{"compound": "solid Al2(C4H10NO)2(Me)4 (C4H10NO has SMILES CNCCC[O-])", "system": "molecular crystal, space group P21/c, 2 formula units per primitive cell", "method": "rev-vdW-DF2", "mass per unit volume [g/cm^3]": 1.140, "unique-axis cell parameter [Å]": 11.601, "wavenumber of the lowest-lying optical phonon at the Brillouin zone center [cm⁻¹]": 9}